Simulation summary

NbZrC (#164) (at a pressure of 2.5 GPa) was studied in HSE06, where its calculated band gap equals 0.00 eV.